Calculated properties

R-type 2L-WSe$_2$ in a sliding-induced stacking transition from AbA BcB to AbA CaC (biaxial strain ε = -1%, site order: bottom to top, uppercase = anion) was studied in r2SCAN+rVV10 (remark: not checked against measurements), where its peak interlayer shear stress τ$_{max}$ equals 395 MPa, its C$_{11}$ (2D, monolayer) equals 142.2 N/m and its C$_{12}$ (2D, monolayer) equals 27.2 N/m.

Within DD-RSH-CAM, an arsenic interstitial (As$_{\mathrm{i}}$) in 3R-molybdenum disulfide (remark: a lower state may be missing; this method missed its lab check) is found to have a transition level ε(+1/−1) measured from the VBM of 0.54 eV and a transition level ε(+1/−1) measured down from the CBM of 0.84 eV.

Within r2SCAN+rVV10, the reaction O-H* + Hf(NMe2)4 → O-Hf(NMe2)3* + HNMe2 (Hf(NMe2)4 = tetrakis(dimethylamido)hafnium) on hydroxylated wurtzite ZnO(0001), with 5.6 bridging OH per nm² (1.08 nm² cell) (remark: this method missed its lab check on barriers; crowded by its periodic images; includes a rearrangement of the surface; the polar slab has an unscreened field) is found to have an activation energy from the adsorbed state of 0.52 eV.

the perovskite compound NaTaO$_3$ (single-domain (001) film, 0% biaxial epitaxial strain, Pnma, a$_{pc}$ ≤ b$_{pc}$, at 0 K and constant strain) was studied in LDA (remark: the same calculation in r2SCAN+rVV10 missed its lab check; the soft mode is very sensitive to the pseudopotentials), where its average static permittivity ⟨ε$_s$⟩ equals 110, its total (electronic + ionic) out-of-plane dielectric constant equals 108, its static κ along the a axis equals 110, its static dielectric tensor component ε$_{bb}$ equals 111 and its zero-frequency relative permittivity for E ∥ c equals 108.

a free pair of neutral magnesium and palladium atoms (for the lowest-energy unrestricted determinant found) was studied in scalar-relativistic r2SCAN, where its ⟨S^2⟩ at 1.8 Å separation equals 0.00, its ⟨S^2⟩ at 2 Å separation equals 0.00 and its ⟨S^2⟩ at 2.2 Å separation equals 0.00.

gaseous NbS (name: niobium monosulfide) was studied in ωB97X-D3(BJ), where its charge on the Nb atom from Hirshfeld population analysis (HPA) equals 0.36 e, its charge on the S atom from Hirshfeld population analysis (HPA) equals -0.36 e, its net Hirshfeld spin population at the Nb site equals 3.09 and its net Hirshfeld spin population at the S site equals -0.09.

OSiO(ads) → SiO(ads) + O(ads) on the Mo(110) surface was studied in harmonic transition-state theory on r2SCAN+rVV10//rev-vdW-DF2 (remark: the same calculation in rev-vdW-DF2 missed its lab check on barriers), where its log10 of the forward rate constant in s⁻¹ at 200 °C equals 10.7, its log10 of the forward rate constant in s⁻¹ at 300 °C equals 11.1, its log10 of the forward rate constant in s⁻¹ at 400 °C equals 11.4 and its log10 of the backward rate constant in site⁻¹ s⁻¹ at 300 °C and unit coverages equals 5.4.

Within transition-state theory on r2SCAN+rVV10, the reaction Hf(NMe2)4 → Hf(NMe2)3* + NMe2* (Hf(NMe2)4 = tetrakis(dimethylamido)hafnium) at a full inhibitor layer of butanal (bound by butanal → C4H7O* + ½ H2; 4.0 per nm²), less one molecule per cell, on bare W(110) (1.48 nm² cell, gas at 10 Pa) (remark: not checked against measurements; the product can fall back, so it assumes a further step that takes 1 s; with estimated vibrations) is found to have a base-10 logarithm of the per-site net rate in s⁻¹ at 150 °C, assuming no competing reactions of -4.4, a base-10 logarithm of the per-site net rate in s⁻¹ at 250 °C, assuming no competing reactions of -7.4 and a base-10 logarithm of the per-site net rate in s⁻¹ at 350 °C, assuming no competing reactions of -9.3.

An O atom (bonded to 3 Ga at 1.88 to 1.89 Å) in a-InGaO (In:Ga = 1:2) (sample 1, generated by quenching, no defect introduced) was studied in HSE06 on r2SCAN geometries (remark: such values missed their lab check; a learned potential made the glass), where its ¹⁷O quadrupolar coupling constant C_Q equals 6.57 MHz.

The reaction [C4H9O3P]H* + Hf(MeCp)2Me(OMe) → [C4H9O3P]Hf(MeCp)2(OMe)* + CH4 (Hf(MeCp)2Me(OMe) = methoxo(methyl)bis(methylcyclopentadienyl)hafnium) at a full inhibitor layer of butylphosphonic acid (bound by BuPO3H2 + OH* → PC4H10O3* + H2O; 3.4 per nm²) on amorphous SiO2 with 4.1 OH per nm² (1.45 nm² cell, gas at 10 Pa) was studied in transition-state theory on r2SCAN+rVV10 (remark: not checked against measurements; a spectator ligand has slipped on or left its metal; one patch of a glass that a learned potential made; the separated products may be too high; the slab has a lower form; with estimated vibrations), where its E$_a$,des of the gaseous product at 250 °C (Arrhenius) equals 0.81 eV, its base-10 logarithm of the Arrhenius A factor for release of the gaseous product from the surface, in s⁻¹, at 250 °C equals 14.6 and its log10 of the rate coefficient for desorption of the gaseous product in s⁻¹ at 250 °C equals 6.8.

Within r2SCAN+rVV10, I/Pt(111) with 3.7 I atoms nm⁻² adsorbed on the originally clean surface (cell area 0.80 nm²) (remark: from a provisional projection; r2SCAN+rVV10's magnetism here may be an artefact) is found to have a back-bond strength as mean ICOHP before modification, Pt–Pt bonds that stay intact at surface Pt bonding to 1 added I of -1.08 eV and an average back-bond ICOHP to Pt after surface modification (unbroken bonds, surface Pt with 1 added I) of -1.04 eV.

Within rev-vdW-DF2, Ti(NH$_2$)Cl(ads) → TiCl(ads) + NH$_2$(ads) on mixed-terminated (N/Ti) TiN(100) (remark: this method puts whole depositions too far uphill) is found to have a ΔE of reaction with adsorbates at infinite separation of 1.97 eV.

Within scalar-relativistic r2SCAN, a free pair of neutral helium and cadmium atoms (for the lowest-energy unrestricted determinant found) is found to have a ⟨S^2⟩ at 0.7 Å separation of 0.00, a ⟨S^2⟩ at 0.8 Å separation of 0.00, a ⟨S^2⟩ at 0.9 Å separation of 0.00, a ⟨S^2⟩ at 1 Å separation of 0.00, a ⟨S^2⟩ at 1.1 Å separation of 0.00 and a ⟨S^2⟩ at 1.2 Å separation of 0.00.

Within r²SCAN, Sn-doped polar orthorhombic (Pca2_1) Hf$_{0.5}$Zr$_{0.5}$O$_2$ with Sn on 6.25% of the cation sites and uncompensated vacancies on 1.56% of the O sites (no applied stress, Hf$_{15}$Zr$_{15}$Sn$_2$O$_{63}$ quasirandom supercell (one configuration), homogeneous reversal via polar-spacer layer interchange) (remark: not checked against measurements) is found to have a total energy change on polarization reversal with the dopant configuration frozen of 17.7 meV per formula unit and a P$_{sp}$ (half the switching charge along c) of 47.4 μC cm⁻².

An O atom (bonded to 2 In and 2 Zn; 3.40 Å from the defect) at interstitial H (charge -1; as a hydroxyl; nearest metals Zn at 2.4 Å, Zn at 2.6 Å, Zn at 2.7 Å, Zn at 2.7 Å and Zn at 2.9 Å) in amorphous In-Zn oxide (In:Zn = 1:1) was studied in r²SCAN (remark: such values missed their lab check; a learned potential made the glass; it may ionize in a larger cell; metals trap two of the electrons, and in HSE06 such forms are almost never as stable as charge +1; includes a lasting rearrangement of the glass; the sign means little, as η is near 1), where its ¹⁷O quadrupolar coupling constant C_Q equals 2.55 MHz and its η$_Q$ equals 0.93.

Within optB88-vdW//r2SCAN+rVV10, the reaction EtOH → OEt* + H* (by O-H scission; EtOH = ethanol) on amorphous Ta$_2$O$_5$ surface bearing 4.7 OH groups per nm² (supercell area of 1.27 nm²) (remark: r2SCAN+rVV10 missed its lab check on barriers; a lower path may exist; one patch of a glass that a learned potential made; the slab has a lower form) is found to have an activation energy from the adsorbed state of 0.74 eV and an apparent barrier (transition state vs. separated reactants) of -0.49 eV.